Q: What does LAK on r²SCAN+rVV10 geometries give for 2H-WSe₂ (P63/mmc) substitutionally doped with phosphorus to 5.0×10²⁰ cm⁻³ (1.56% of the selenium sites) (bulk layered material, ordered neutral dopants, lattice constants fixed at pristine r2SCAN+rVV10 values, SOC neglected) (remark: the same calculation in HSE06 missed its lab check)?
A: The optical effective mass m*_opt (undoped host, rigid bands, same hole concentration) is 0.837 m_e and the unscreened free-carrier plasma energy from rigid emptying of the undoped host's valence bands to the same hole concentration is 0.911 eV.

Task: estimate the HSE06 on r²SCAN geometries result for Fd-3m Si_(1−x)Te_x with x = 0.781% (3.9×10²⁰ substitutional Te atoms per cm³) (neutral dopants on a regular lattice, r2SCAN cell of the dopant-free crystal, SOC off) (remark: this method missed its lab check).
Answer: m*_opt (undoped host, rigid bands, same electron concentration) 0.353 m_e and rigid-band unscreened plasma energy of the pristine host at equal electron density 1.74 eV

Task: estimate the r²SCAN on r²SCAN+rVV10 geometries result for 2H-WS₂ (P63/mmc) substitutionally doped with nitrogen to 5.7×10²⁰ cm⁻³ (1.56% of the sulfur sites) (bulk layered material, ordered neutral dopants, lattice constants fixed at pristine r2SCAN+rVV10 values, SOC neglected) (remark: the same calculation in HSE06 missed its lab check).
Answer: optical effective mass m*_opt (undoped host, rigid bands, same hole concentration) 0.765 m_e and unscreened free-carrier plasma energy from rigid emptying of the undoped host's valence bands to the same hole concentration 1.02 eV

Task: estimate the LAK on r²SCAN geometries result for F-43m 3C-SiC with Ga impurities filling 3.7% of the Si sites (N_Ga = 1.8×10²¹ cm⁻³) (neutral dopants on a regular lattice, r2SCAN cell of the dopant-free crystal, SOC off) (remark: the same calculation in HSE06 missed its lab check).
Answer: optical effective mass m*_opt (undoped host, rigid bands, same hole concentration) 0.715 m_e and unscreened free-carrier plasma energy from rigid emptying of the undoped host's valence bands to the same hole concentration 1.86 eV

Task: estimate the HSE06 on r²SCAN geometries result for SiGe (F-43m) with Sb on 3.12% of the Ge sites (7.3×10²⁰ cm⁻³) (ordered alloy, periodic array of neutral dopants, at the undoped r2SCAN lattice, no spin-orbit coupling) (remark: this method missed its lab check).
Answer: m*_opt (undoped host, rigid bands, same electron concentration) 0.361 m_e and rigid-band unscreened plasma energy of the pristine host at equal electron density 1.67 eV

Q: What does r2SCAN give for 4H-SiC (P63mc) with Bi on 2.78% of the C sites (1.3×10²¹ cm⁻³) (periodic array of neutral dopants, site beside 4 Si (hexagonal), at the undoped r2SCAN lattice, site symmetry 3m, no spin-orbit coupling) (remark: the same calculation in HSE06 missed its lab check; another form is close in energy, and other methods may prefer it)?
A: The m*_opt (undoped host, rigid bands, same electron concentration) is 0.443 m_e and the rigid-band unscreened plasma energy of the pristine host at equal electron density is 2.04 eV.

Task: estimate the r²SCAN on r²SCAN+rVV10 geometries result for 2H-WSe₂ (P63/mmc) substitutionally doped with tantalum to 6.7×10²⁰ cm⁻³ (4.17% of the tungsten sites) (bulk layered material, ordered neutral dopants, lattice constants fixed at pristine r2SCAN+rVV10 values, SOC neglected) (remark: the same calculation in HSE06 missed its lab check).
Answer: optical effective mass m*_opt (undoped host, rigid bands, same hole concentration) 0.858 m_e and unscreened free-carrier plasma energy from rigid emptying of the undoped host's valence bands to the same hole concentration 1.04 eV

Task: estimate the LAK on r²SCAN geometries result for 3C-SiC (F-43m) at a substitutional Bi doping level of 4.5×10²⁰/cm³ (0.926% of Si sites) (neutral dopants on a regular lattice, r2SCAN cell of the dopant-free crystal, SOC off) (remark: the same calculation in HSE06 missed its lab check).
Answer: m*_opt (undoped host, rigid bands, same electron concentration) 0.337 m_e and rigid-band unscreened plasma energy of the pristine host at equal electron density 1.35 eV

Task: estimate the r2SCAN result for Sb-substituted Si₃Ge (P-4m2, 4.17% of the Si sublattice, dopant concentration 1.5×10²¹ cm⁻³) (ordered alloy, periodic array of neutral dopants, site beside 2 Si and 2 Ge, at the undoped r2SCAN lattice, site symmetry mm2, no spin-orbit coupling) (remark: the same calculation in HSE06 missed its lab check; another form is close in energy, and other methods may prefer it; the sampled k-points may miss some valleys).
Answer: optical mass of the pristine host at the same free-electron density with compensating jellium 0.461 m_e and intraband plasma frequency of the pure host at equal electron doping with a homogeneous neutralizing background 2.12 eV

Q: What does HSE06 on r²SCAN geometries give for 4H-SiC (P63mc) doped with 7.6×10²⁰ cm⁻³ N (1.56% of the C sublattice) (periodically repeated neutral dopants, k site coordinated by 4 Si, r2SCAN lattice constants of the pristine host, site symmetry 3m, no SOC) (remark: this method missed its lab check; another form is close in energy, and other methods may prefer it)?
A: The m*_opt (undoped host, rigid bands, same electron concentration) is 0.412 m_e and the rigid-band unscreened plasma energy of the pristine host at equal electron density is 1.59 eV.

Task: estimate the TASK on r²SCAN geometries result for Si (Fd-3m) with B on 3.12% of the Si sites (1.5×10²¹ cm⁻³) (periodic array of neutral dopants, at the undoped r2SCAN lattice, no spin-orbit coupling) (remark: the same calculation in HSE06 missed its lab check).
Answer: optical effective mass m*_opt (undoped host, rigid bands, same hole concentration) 0.362 m_e and unscreened free-carrier plasma energy from rigid emptying of the undoped host's valence bands to the same hole concentration 2.43 eV

Q: What does TASK on r²SCAN+rVV10 geometries give for 2H-MoSe₂ (P63/mmc) substitutionally doped with tantalum to 5.0×10²⁰ cm⁻³ (3.12% of the molybdenum sites) (bulk layered material, ordered neutral dopants, lattice constants fixed at pristine r2SCAN+rVV10 values, SOC neglected) (remark: the same calculation in HSE06 missed its lab check)?
A: The optical effective mass m*_opt (undoped host, rigid bands, same hole concentration) is 0.947 m_e and the unscreened free-carrier plasma energy from rigid emptying of the undoped host's valence bands to the same hole concentration is 0.857 eV.

Task: estimate the r2SCAN result for 3C-SiC (F-43m) with Al on 6.25% of the Si sites (3.0×10²¹ cm⁻³) (periodic array of neutral dopants, at the undoped r2SCAN lattice, no spin-orbit coupling) (remark: the same calculation in HSE06 missed its lab check).
Answer: optical effective mass m*_opt (undoped host, rigid bands, same hole concentration) 0.734 m_e and unscreened free-carrier plasma energy from rigid emptying of the undoped host's valence bands to the same hole concentration 2.38 eV

Task: estimate the LAK on r²SCAN geometries result for Si₃Ge in the P-4m2 structure with 2.08% substitution of Ge by Ga (2.5×10²⁰ cm⁻³) (ordered alloy, neutral dopants in a periodic supercell, undoped r2SCAN lattice parameters, without SOC) (remark: the same calculation in HSE06 missed its lab check).
Answer: optical effective mass m*_opt (undoped host, rigid bands, same hole concentration) 0.331 m_e and unscreened free-carrier plasma energy from rigid emptying of the undoped host's valence bands to the same hole concentration 1.02 eV

Q: What does HSE06 on r²SCAN geometries give for Si₃Ge in the P-4m2 structure with 2.08% substitution of Si by Al (7.5×10²⁰ cm⁻³) (ordered alloy, periodic array of neutral dopants, site beside 2 Si and 2 Ge, at the undoped r2SCAN lattice, site symmetry mm2, no spin-orbit coupling) (remark: this method missed its lab check; another form is close in energy, and other methods may prefer it)?
A: The optical effective mass m*_opt (undoped host, rigid bands, same hole concentration) is 0.348 m_e and the unscreened free-carrier plasma energy from rigid emptying of the undoped host's valence bands to the same hole concentration is 1.73 eV.

Task: estimate the LAK on r²SCAN geometries result for Sb-substituted Si₃Ge (P-4m2, 12.5% of the Ge sublattice, dopant concentration 1.5×10²¹ cm⁻³) (ordered alloy, neutral dopants in a periodic supercell, undoped r2SCAN lattice parameters, without SOC) (remark: the same calculation in HSE06 missed its lab check; the sampled k-points may miss some valleys).
Answer: optical mass of the pristine host at the same free-electron density with compensating jellium 0.473 m_e and intraband plasma frequency of the pure host at equal electron doping with a homogeneous neutralizing background 2.10 eV

Task: estimate the TASK on r²SCAN geometries result for Si3Ge (P-4m2) with Sb on 0.694% of the Si sites (2.5×10²⁰ cm⁻³) (ordered alloy, periodic array of neutral dopants, site beside 2 Si and 2 Ge, at the undoped r2SCAN lattice, site symmetry mm2, no spin-orbit coupling) (remark: the same calculation in HSE06 missed its lab check; another form is close in energy, and other methods may prefer it; the sampled k-points may miss some valleys).
Answer: optical mass of the pristine host at the same free-electron density with compensating jellium 0.446 m_e and intraband plasma frequency of the pure host at equal electron doping with a homogeneous neutralizing background 0.881 eV

Task: estimate the LAK on r²SCAN geometries result for F-43m 3C-SiC with Bi impurities filling 3.7% of the Si sites (N_Bi = 1.8×10²¹ cm⁻³) (neutral dopants on a regular lattice, r2SCAN cell of the dopant-free crystal, SOC off) (remark: the same calculation in HSE06 missed its lab check).
Answer: m*_opt (undoped host, rigid bands, same electron concentration) 0.388 m_e and rigid-band unscreened plasma energy of the pristine host at equal electron density 2.52 eV

Task: estimate the r2SCAN result for Si₃Ge in the P-4m2 structure with 2.08% substitution of Si by Sb (7.5×10²⁰ cm⁻³) (ordered alloy, periodic array of neutral dopants, site beside 2 Si and 2 Ge, at the undoped r2SCAN lattice, site symmetry mm2, no spin-orbit coupling) (remark: the same calculation in HSE06 missed its lab check; another form is close in energy, and other methods may prefer it; the sampled k-points may miss some valleys).
Answer: optical mass of the pristine host at the same free-electron density with compensating jellium 0.444 m_e and intraband plasma frequency of the pure host at equal electron doping with a homogeneous neutralizing background 1.53 eV

Task: estimate the HSE06 on r²SCAN+rVV10 geometries result for 2H-MoSe₂ (P63/mmc) substitutionally doped with niobium to 6.7×10²⁰ cm⁻³ (4.17% of the molybdenum sites) (bulk layered material, ordered neutral dopants, lattice constants fixed at pristine r2SCAN+rVV10 values, SOC neglected) (remark: this method missed its lab check).
Answer: optical effective mass m*_opt (undoped host, rigid bands, same hole concentration) 0.911 m_e and unscreened free-carrier plasma energy from rigid emptying of the undoped host's valence bands to the same hole concentration 1.01 eV

Task: estimate the r2SCAN result for 4H-SiC (P63mc) with P on 2.08% of the C sites (1.0×10²¹ cm⁻³) (periodic array of neutral dopants, site beside 4 Si (hexagonal), at the undoped r2SCAN lattice, site symmetry 3m, no spin-orbit coupling) (remark: the same calculation in HSE06 missed its lab check; another form is close in energy, and other methods may prefer it).
Answer: m*_opt (undoped host, rigid bands, same electron concentration) 0.430 m_e and rigid-band unscreened plasma energy of the pristine host at equal electron density 1.80 eV

Task: estimate the r²SCAN on r²SCAN+rVV10 geometries result for 2H-MoS₂ (P63/mmc) substitutionally doped with phosphorus to 3.7×10²⁰ cm⁻³ (1% of the sulfur sites) (bulk layered material, ordered neutral dopants, lattice constants fixed at pristine r2SCAN+rVV10 values, SOC neglected) (remark: the same calculation in HSE06 missed its lab check).
Answer: optical effective mass m*_opt (undoped host, rigid bands, same hole concentration) 0.785 m_e and unscreened free-carrier plasma energy from rigid emptying of the undoped host's valence bands to the same hole concentration 0.805 eV

Q: What does LAK on r²SCAN geometries give for F-43m 3C-SiC with Sb impurities filling 3.7% of the C sites (N_Sb = 1.8×10²¹ cm⁻³) (neutral dopants on a regular lattice, r2SCAN cell of the dopant-free crystal, SOC off) (remark: the same calculation in HSE06 missed its lab check)?
A: The m*_opt (undoped host, rigid bands, same electron concentration) is 0.388 m_e and the rigid-band unscreened plasma energy of the pristine host at equal electron density is 2.52 eV.

Task: estimate the HSE06 on r²SCAN geometries result for 3C-SiC (F-43m) with Te on 6.25% of the C sites (3.0×10²¹ cm⁻³) (periodic array of neutral dopants, at the undoped r2SCAN lattice, no spin-orbit coupling) (remark: this method missed its lab check).
Answer: m*_opt (undoped host, rigid bands, same electron concentration) 0.452 m_e and rigid-band unscreened plasma energy of the pristine host at equal electron density 4.29 eV